Calculated properties

Within vdW-DF3-opt2, zinc-blende GaP (space group F-43m) is found to have a zone-center transverse-optic mode frequency ω_TO of 350 cm-1. Experiment gives it a zone-centre TO phonon of 11 THz, or 367 cm⁻¹ (given as lowest phonon mode).